First-principles data

La2OS2 (space group Ibam), Se-on-O substitution, 1 in 6; DFT-r2SCAN; substitution energy 4.90 eV
layered perovskite distrontium ruthenate (space group I4/mmm), Sc-on-Sr substitution, 1 in 10; DFT-r2SCAN; substitution energy -0.59 eV
Na2ScO6I (space group R-3), Te-on-I substitution, 1 in 4; MACE-MPA-0 (machine-learned potential); substitution energy -1.99 eV
NiAs-type titanium monoselenide (space group P63/mmc), Mn-on-Ti substitution, 1 in 18; SevenNet-0 (machine-learned potential); substitution energy 1.43 eV
ordered Mg0.5Hg0.5S (space group P1), Cd-on-Mg substitution (site 1 of 2), 1 in 8; r2SCAN+SOC (remark: doubtful: it includes the strain energy of another functional's geometry); substitution energy 1.69 eV
ordered Sn0.25Si0.25Ge0.5 (space group Pmc21), Sb-on-Sn substitution (site 1 of 2), 1 in 8; DFT-PBEsol (remark: doubtful); substitution energy 0.46 eV
Ba2CdPoO6 (space group Fm-3m), F-on-O substitution, 1 in 24; PBEsol+D3(BJ) (remark: doubtful: it includes the strain energy of another functional's geometry); substitution energy -2.43 eV
Ag6GeSO8 (space group I41/amd), Mg-on-Ag substitution (4-fold site), 1 in 12; r2SCAN+rVV10; substitution energy -3.86 eV
tetragonal Pt3Al (space group P4/mbm), Ca-on-Pt substitution (site 3 of 3), 1 in 24; DFT-PBEsol (remark: doubtful: a label or description may not fit the structure that was computed); substitution energy -0.04 eV
ordered Sc0.5Al0.5N (space group C2/m), Si-on-Al substitution (site 3 of 3), 1 in 8; DFT-r2SCAN; substitution energy 2.30 eV
Hf3Fe2Ni (space group P4/mmm), Pt-on-Ni substitution, 1 in 4; DFT-r2SCAN; substitution energy -1.25 eV
MgZn3Si2O8 (space group Imm2), Au-on-Mg substitution, 1 in 4; r2SCAN+D3(BJ); substitution energy 7.94 eV
SrSn2Te3 (space group C2/m), P-on-Te substitution (site 1 of 2), 1 in 15; r2SCAN+SOC (remark: doubtful: it includes the strain energy of another functional's geometry); substitution energy 1.41 eV
Ni3Al2 (space group Fdd2), Pt-on-Ni substitution (site 1 of 2), 1 in 18; DFT-PBEsol; substitution energy -0.53 eV
Hf2TiTe6 (space group P-3m1), I-on-Te substitution (site 1 of 3), 1 in 24; rev-vdW-DF2 (remark: doubtful: it includes the strain energy of another functional's geometry); substitution energy -0.35 eV
Ca2SnO4 (space group Pbam), Ga substituting for Sn, 1 in 8; r2SCAN+rVV10; substitution energy 2.42 eV
CuZnBi, Ge-on-Bi substitution in a sheet, 1 in 8; SevenNet-0 (machine-learned potential); substitution energy 0.31 eV
Si8C7Ge (space group F-43m), N-on-C substitution (site 2 of 2), 1 in 28; r2SCAN+D3(BJ) (remark: doubtful); substitution energy -0.33 eV
TaNbN (space group P-3m1), Zr-on-Nb substitution, 1 in 8; DFT-PBEsol; substitution energy -0.56 eV
Ga2AlN2As (space group Imm2), In-on-Al substitution, 1 in 5; r2SCAN+D4; substitution energy 1.67 eV
VCo2Pt (space group P4/mmm), Mn-on-Co substitution, 1 in 16; SevenNet-l3i5 (machine-learned potential); substitution energy 0.05 eV
Ru6NiAl7 (space group R-3), Zn-on-Al substitution (next to 1 Ni and 7 Ru), 1 in 14; DFT-HSE06; substitution energy 2.03 eV
copper indium telluride (space group I-42d), Hg-on-Cu substitution, 1 in 10; DFT-r2SCAN (remark: doubtful); substitution energy 0.76 eV
Ba2Sc2O5 (space group Pbam), S substituting for O (site 2 of 3), 1 in 20; DFT-r2SCAN; substitution energy 3.11 eV
hexagonal Mn3Ge (space group P63/mmc), Ir-on-Ge substitution, 1 in 6; r2SCAN+rVV10; substitution energy 0.09 eV
rhombohedral Ba2BiTaO6, Mo-on-Bi substitution, 1 in 4; DFT-HSE06 (remark: doubtful: it includes the strain energy of another functional's geometry); substitution energy -1.61 eV
AgGaTe2 (space group P-4m2), Pb substituting for Ag, 1 in 8; DFT-r2SCAN; substitution energy 0.88 eV
Sr2MgAl7 (space group P-4m2), Ge-on-Al substitution (site 3 of 5), 1 in 28; DFT (LDA) (remark: doubtful: it includes the strain energy of another functional's geometry); substitution energy -0.09 eV
Yb2Pd2In (space group P4/mbm), Pb-on-In substitution, 1 in 6; DFT-r2SCAN; substitution energy 0.19 eV
Ca6Mg5Al (space group C2/m), Sn substituting for Mg (site 1 of 3), 1 in 10; DFT (LDA) (remark: doubtful: it includes the strain energy of another functional's geometry); substitution energy -1.59 eV
Sr3Cu2Ga7 (space group C2/m), Mn-on-Cu substitution, 1 in 6; PET-OMat-S (machine-learned potential); substitution energy 0.48 eV
cadmium diarsenide (space group I4122), Pd-on-Cd substitution, 1 in 16; MACE-MPA-0 (machine-learned potential); substitution energy 0.23 eV